First-principles data

HSE gives substitutional Cr on the Zr site in m-ZrO<sub>2</sub> (charge +1, spin 1/2, about C1 symmetry, nucleus: Zr with 7 O at 2.03 to 2.30 Å, 3.13 Å from the atom with the most spin) (remark: hardly checked against measurements for such a metal; the isotropic part lacks core polarization) an anisotropic component (A∥ − A<sub>iso</sub>)/2 of the ⁹¹Zr hyperfine tensor of -1.98 MHz.